We ran rev-vdW-DF2 on the reaction H2* + Cl* → HCl* + H* on Ru(0001) precovered with 6.9 Cl per nm² (1.02 nm² cell) (remark: not checked against measurements; an adsorbed state may be short-lived) and found that its reaction energy at infinite separation of the adsorbed species is 0.20 eV.